First-principles data

1. CuAl₂ (I4/mcm), vacancy-mediated migration of Zr, replacing aluminum, paired with a vacancy on the Al sublattice, rich limits from elemental solids or vacancy formation energy falling to zero, secondary compounds ignored: RPBE on r2SCAN geometries (remark: the same calculation in r2SCAN missed its lab check; an upper bound; diffusion in real samples may be far faster) Ea for diffusion, equilibrium cv, Cu-rich 1.77 eV, Ea for diffusion, equilibrium cv, Al-rich 2.00 eV
2. oxygen-deficient Al-doped rutile TiO₂ (2 Ti-site Al and 1 O vacancy in 16 f.u.), most stable configuration found, (001)-oriented film, +2% in-plane biaxial strain, Cm symmetry, axes of the ideal rutile cell, a ≤ b: DFT-PBEsol (remark: not checked against measurements; the rutile cell can't hold a distortion that may lower it; the cell is polar, so this may be a frozen ferroelectric's response; undoped rutile TiO2 comes out much too soft; includes local shifts around the defects) ionic polarization calculated from formal charges 10.8 μC cm⁻²
3. amorphous phase of In-Ga-Zn-O with 2:2:1 cation stoichiometry, Zn atom (bonded to 4 O; 2.93 Å from the defect) at interstitial H (charge +1; as a hydroxyl; nearest metals Zn at 2.4 Å, In at 2.4 Å, Zn at 2.6 Å, Ga at 2.7 Å and Zn at 2.9 Å): DFT-r2SCAN (remark: such values missed their lab check; a learned potential made the glass) C_Q(⁶⁷Zn) -15.0 MHz, asymmetry parameter η of the electric field gradient tensor 0.77
4. a-InGaZnO₄ model prepared by cooling at 3 K/ps, O atom (bonded to 2 In and 2 Ga; 2.99 Å from the defect) at an O vacancy (charge +2; the missing O was bonded to 3 In; nearest metals In at 2.3 Å, In at 2.6 Å, In at 2.7 Å, Ga at 2.8 Å and Ga at 3.1 Å): DFT-r2SCAN (remark: such values missed their lab check; a learned potential made the glass) C_Q(¹⁷O) 4.90 MHz, asymmetry parameter η of the electric field gradient tensor 0.44
5. a-Si₃N₄ with 4.3 NH₂/nm² and 4.3 NH/nm², HfCl4 adsorbed on a full inhibitor layer of 2,2,6,6-tetramethyl-3,5-heptanedione (enol) (bound by Hthd + NH2* → C11H19O2* + NH3; 1.7 per nm²), less one molecule per cell,, in-plane cell area 1.16 nm², pressure of the gas 10 Pa: transition-state theory on r2SCAN+rVV10 (remark: not checked against measurements; one patch of a glass that a learned potential made; the reference layer relaxed to a lower form; the slab has a lower form; with estimated vibrations) log10 of the equilibrium site occupancy (fraction of sites) by the intact molecule at 250 °C, neglecting reactions 0.0
6. amorphous Si2N2O with 1.7 NH2, 3.4 OH and 3.4 NH per nm², reaction O-H* + Si3H8 → O-SiH2(SiH3)* + SiH4, 1.18 nm² cell, gas at 10 Pa: transition-state theory on ωB97M-V//r2SCAN+rVV10 (remark: r2SCAN+rVV10 missed its lab check on sticking probabilities; its edge-sharing tetrahedra may be unusually reactive; one patch of a glass that a learned potential made; the slab has a lower form; with estimated vibrations) log10(r_net / s⁻¹) per site at 150 °C, competing reactions neglected -13.8, log10(r_net / s⁻¹) per site at 250 °C, competing reactions neglected -11.4, log10(r_net / s⁻¹) per site at 350 °C, competing reactions neglected -9.8, log10(r_net / s⁻¹) per site at 450 °C, competing reactions neglected -8.6
7. bare Ru(0001) surface, reaction Ru(acac)2(CO)2 → Ru(acac)(CO)2* + acac* (Ru(acac)2(CO)2 = bis(acetylacetonato)dicarbonylruthenium) at a full inhibitor layer of (dimethylamino)trimethylsilane (bound by SiMe3(NMe2) → SiC5H14N* + ½ H2; 1.9 per nm²), in-plane cell area 1.57 nm², pressure of the gas 10 Pa: transition-state theory on optB88-vdW//r2SCAN+rVV10 (remark: not checked against measurements; from a constrained structure, not a true saddle; the inhibitors move aside, over an unknown barrier; the product can fall back, so it assumes a further step that takes 1 s; with estimated vibrations) log10(r_net / s⁻¹) per site at 150 °C, competing reactions neglected -9.9, log10(r_net / s⁻¹) per site at 250 °C, competing reactions neglected -11.1, log10(r_net / s⁻¹) per site at 350 °C, competing reactions neglected -11.8
8. the aqueous cleavage of the Ge-Ge bond of GeH3-GeH3 (a cluster model of germanium) by water, 3 further explicit waters, in pure water, direct path with no adduct: ωB97M-V/SMD//B3LYP-D4 (remark: this method missed its lab check; the change with temperature is unreliable; rough, as its top isn't a saddle; ωB97M-V's barriers for Ge and SiGe are far above those from measured etch rates) activation free energy at 80 °C (largest rise from the reactants or any earlier minimum) 172.6 kJ mol⁻¹, per-bond log10 TST rate (rate in s⁻¹) in water alone at T = 80 °C -12.7, activation free energy at 160 °C (largest rise from the reactants or any earlier minimum) 182.7 kJ mol⁻¹, per-bond log10 TST rate (rate in s⁻¹) in water alone at T = 160 °C -9.1
9. gaseous Ni(CO)2(PH3), name: dicarbonyl(phosphine)nickel: ωB97M-V//ωB97X-D3(BJ) (remark: not checked against measurements; unsure, as CCSD(T) disagrees; the double hybrid and the other functionals disagree) vertical IE 7.53 eV, adiabatic ionization potential 6.89 eV
10. gas-phase dissociation Ti(MeCp)Cl3 → TiCl3 + MeCp: B2GP-PLYP-D3(BJ)//ωB97X-D3(BJ) (remark: not checked against measurements) bond cleavage energy at 0 K 3.57 eV
11. dissociative electron ionisation of an isolated RhHCl₂ molecule giving neutral RhHCl, Cl⁺ and 2 outgoing electrons: ωB97M-V//ωB97X-D3(BJ) (remark: not checked against measurements; a ground state's spin is unsure) 0 K thermochemical threshold energy 15.83 eV
12. m-HfO₂ (1̄01) slab in vacuum (P21/c, 8 cation layers), pristine surfaces, ε_biaxial = +1.5%: r2SCAN+rVV10 (remark: not checked against measurements) average bond distance in metal layer 1 counting inward from the surface (mean of top and bottom) 2.034 Å, average bond distance in metal layer 2 counting inward from the surface (mean of top and bottom) 2.132 Å, average bond distance in metal layer 3 counting inward from the surface (mean of top and bottom) 2.160 Å, average bond distance in metal layer 4 counting inward from the surface (mean of top and bottom) 2.133 Å
13. an isolated pair of neutral V and Cr atoms, lowest electronic state found, classical scattering by the repulsive part of the potential, Cr striking V at rest, by laboratory energy: scalar-relativistic r2SCAN (remark: not checked against measurements) elastic stopping cross section at 202 eV 279 eV Å², elastic stopping cross section at 606 eV 533 eV Å², elastic stopping cross section at 2021 eV 994 eV Å², elastic stopping cross section at 6062 eV 1480 eV Å²
14. substitutional Mg on the Si site 0.6 Å below the Ni-terminated δ-Ni₂Si(100) surface, b < a < c setting: r2SCAN+rVV10 on rescaled rev-vdW-DF2 geometries (remark: the same calculation in rev-vdW-DF2 missed its lab check on pure metals) impurity segregation energy, E(this site) − E(same site type 3.5 Å deep) -0.02 eV
15. AlN (wurtzite), Sc content 27.1% of cation sites, (0001) film, +1% biaxial strain, one Al₃₅Sc₁₃N₄₈ SQS, single-domain: r2SCAN+rVV10 (remark: not checked against measurements) second-order elastic constant C11 317 GPa, second-order elastic constant C12 141 GPa, second-order elastic constant C13 129 GPa, second-order elastic constant C33 216 GPa, second-order elastic constant C44 111 GPa
16. AlAs (F-43m), antiphase boundary on (110), after sliding sideways from the ideal structure, with 10×10²⁰ free holes per cm³: PBEsol on r2SCAN geometries (remark: not checked against measurements) fault energy per unit area 719 mJ/m²
17. O₂ on the fully Si–OH terminated 4H-SiC(0001) surface, molecular adsorbate, areal density 1.02 nm⁻²: RPBE-D3//r2SCAN+rVV10 (remark: not checked against measurements; an idealized termination) adsorbate binding energy Eb (more negative = stronger binding) -0.09 eV
18. wurtzite AlN alloyed with Mg and Ti at 16.7% and 16.7% of the cation sites, respectively, (0001) thin film under -3% biaxial strain, one quasirandom Al₃₂Mg₈Ti₈N₄₈ supercell: DFT (LDA) (remark: the same calculation in r2SCAN+rVV10 missed its lab check) ε∞ (E ⊥ c) 5.33, ε∞ (E ∥ c) 5.68
19. α-quartz SiO₂, vanadium substitutional on Si, charge -1, spin 1, about C2 symmetry, nucleus: O with 2 Si at 1.60 to 1.63 Å, 3.56 Å from the atom with the most spin, mean of 4 alike: r2SCAN on HSE06 geometries (remark: in a test radical the isotropic part was over 25% off the all-electron value) isotropic ¹⁷O hyperfine constant A_iso -0.37 MHz, anisotropic ¹⁷O hyperfine coupling constant b (A∥ = a + 2b) -0.21 MHz
20. bare wurtzite ZnO(10-10), etch step CHF3(g) → CHF2 (on 1 O) + F (on 2 Zn) (CHF3 breaking its C-F bond), 1.34 nm² cell: HSE06-D3(BJ)//r2SCAN+rVV10 (remark: not checked against measurements) E_ads of the reactant (negative if bound) -0.47 eV, energy of the product state with respect to the non-interacting reactants -0.94 eV
21. V_O in amorphous In-Ga-Zn-O (In:Ga:Zn = 1:1:2 at. ratio), sample #1 (162 atoms), Fermi level at the CBM, relative to ½O₂: HSE06 (relaxed in HSE06) (remark: a learned potential made the glass; not checked against measurements) formation energy E^f[X^q] of the lowest-energy site, q = 0 2.13 eV
22. NiPdSi (P6̄2m), crystal structure from r2SCAN: LAK ballistic conductance per unit area across the (0001) plane 0.440 ×10¹⁵ S/m², ballistic conductance per unit area across the (101̄0) plane 0.353 ×10¹⁵ S/m², ballistic conductance per unit area across the (112̄0) plane 0.360 ×10¹⁵ S/m², ballistic conductance per unit area across the (101̄1) plane 0.409 ×10¹⁵ S/m²
23. dissociation step *Rh(CH₂CHCH)(CO)₂ → *Rh(CO)₂ + *CH₂CHCH on the (110) facet of RhAl terminated by both Al and Rh: rev-vdW-DF2 (remark: the saddle has no imaginary mode on a rigid slab) Rh-C bond length in the transition state (breaking bond) 2.90 Å, Bader charge on the adsorbate in the transition state (net) -1.70 e, ZPE(TS) − ZPE(reactant state) -0.07 eV
24. Ir(111)-(2×2)-O (θ = 1/4, fcc sites), surface O atom (bonded to 2 Ir, and to Ru of the adsorbate; 0.4 Å above the adsorbate-free surface's top heavy atom) beside the adsorbed product of the step RuCp2 → Ru(C5H5)* + C5H5*, θ = 0.98 nm⁻²: PBEsol ΔSCF on r2SCAN+rVV10 geometries (remark: its lab check passed, but had no case like this; the product may have lower forms) binding energy Eb of the oxygen 1s level with respect to the Fermi energy after calibration to one experimental line 530.20 eV